With GGA-PBEsol, we obtain for Ru3GaGe2 [P6/mmm] a bulk modulus B0 of 185 GPa. Calculations on cubic B₄SbAs₃ [P4̄3m] with LDA yield a bulk modulus B0 of 136 GPa. Calculations on tetragonal NiIr₇ [I4/mmm] with MACE-MPA-0 (machine-learned potential) yield a bulk modulus B0 of 389 GPa. Calculations on rhombohedral ordered Mg₀.₂Zn₀.₈S₀.₆Te₀.₄ [R3m] with PET-OMat-S (machine-learned potential) yield a bulk modulus B0 of 51 GPa. With PET-OMat-S (machine-learned potential), we obtain for trigonal Hf₂Ta₃N₄ [P3̄m1] a bulk modulus B0 of 269 GPa. With PET-OMat-S (machine-learned potential), we obtain for rhombohedral Na₂ZnMnCl₆ [R3] a bulk modulus B0 of 33 GPa. Calculations on hexagonal SnSiFe₆Ge₄ [P6/mmm] with MACE-MPA-0 (machine-learned potential) yield a bulk modulus B0 of 126 GPa. Calculations on trigonal Zr₂SnSe₆ [P3̄1m] with BEEF-vdW yield a bulk modulus B0 of 19 GPa. Calculations on orthorhombic Fe₃PtPd₄ [Pmmm] with EAM (force field) yield a bulk modulus B0 of 182 GPa. With HSE, we obtain for cubic Lu₆Ga₂N [Fm3̄m] a bulk modulus B0 of 70 GPa. With HSE, we obtain for hexagonal TlHF₂ [P6₃/mmc] a bulk modulus B0 of 20 GPa. Calculations on tetragonal IrMn₈ [I4/mmm] (using the IrNi₈ cell parameters) with r²SCAN yield a bulk modulus B0 of 299 GPa. With r²SCAN, we obtain for orthorhombic BeMg₃SeTe₃ [Amm2] a bulk modulus B0 of 45 GPa. Calculations on Sc3CrN [Pm-3m] with HSE (remark: not the ground state) yield a bulk modulus B0 of 106 GPa. Calculations on BaMnWO6 [P312] with GGA-PBEsol yield a bulk modulus B0 of 102 GPa. Calculations on tetragonal FeCoAl [I4mm] with GGA-PBEsol yield a bulk modulus B0 of 166 GPa. Calculations on rhombohedral Lu₅CuSe₆S₂ [R3m] with PET-MAD-S 1.6 (machine-learned potential) yield a bulk modulus B0 of 61 GPa. With GGA-PBEsol, we obtain for orthorhombic VCr [Imma] a bulk modulus B0 of 238 GPa. Calculations on orthorhombic Mn₃Fe₂Ni₂ [Imm2] with MEAM (force field) yield a bulk modulus B0 of 157 GPa. With PET-OMat-S (machine-learned potential), we obtain for tetragonal VAg₅Zn₄ [P4/mmm] a bulk modulus B0 of 85 GPa. Calculations on GaIn3AlN5 [R3m] (on the lattice of ScIn3AlN5) with GGA-PBEsol yield a bulk modulus B0 of 126 GPa. With GGA-PBEsol, we obtain for monoclinic Lu₃ZrRu₄ [C2/m] a bulk modulus B0 of 155 GPa. With MACE-MPA-0 (machine-learned potential), we obtain for orthorhombic V₃Fe₄Ga [Pmmm] a bulk modulus B0 of 164 GPa. With EAM (force field), we obtain for monoclinic TaAl₆ [C2/m] a bulk modulus B0 of 74 GPa.